zincblende Si₀.₅Ge₀.₅, Ag_Si center, an ordered alloy, charge -2, spin 1/2, about C1 symmetry, nucleus: Si with 4 Ge at 2.40 Å, 6.04 Å from the atom with the most spin by HSE06 (remark: the isotropic part lacks core polarization) → eigenvalue of A(²⁹Si) closest to zero -10.7 MHz, median-magnitude eigenvalue of A(²⁹Si) -11.0 MHz, largest-magnitude principal component of A(²⁹Si) -17.6 MHz
diamond cubic Si (Fd-3m), S on Si's site next to Sn on Si's site, charge +1, spin 1/2, about C3v symmetry, nucleus: Si with 4 Si at 2.35 to 2.36 Å, 3.86 Å from the atom with the most spin, mean of 3 alike by HSE06 (remark: probably depends on the cell's size; the isotropic part lacks core polarization) → eigenvalue of A(²⁹Si) closest to zero -6.33 MHz, median-magnitude eigenvalue of A(²⁹Si) -6.58 MHz, largest-magnitude principal component of A(²⁹Si) -8.06 MHz
3C-silicon carbide (F4̄3m), (Al_Si–Al_Si) defect complex, 3C polytype, charge -1, spin 1/2, about C2v symmetry, nucleus: Si with 4 C at 1.87 to 1.90 Å, 4.78 Å from the atom with the most spin, mean of 2 alike by HSE06 (remark: the isotropic part lacks core polarization) → eigenvalue of A(²⁹Si) closest to zero -0.56 MHz, median-magnitude eigenvalue of A(²⁹Si) 5.09 MHz, largest-magnitude principal component of A(²⁹Si) 5.69 MHz
alpha-quartz silica, (Hf_Si–Zr_Si) defect complex, charge +1, spin 1/2, about C1 symmetry, nucleus: Si with 4 O at 1.61 Å, 4.21 Å from the atom with the most spin by HSE06 (remark: the isotropic part lacks core polarization) → eigenvalue of A(²⁹Si) closest to zero -0.38 MHz, median-magnitude eigenvalue of A(²⁹Si) -0.57 MHz, largest-magnitude principal component of A(²⁹Si) -1.25 MHz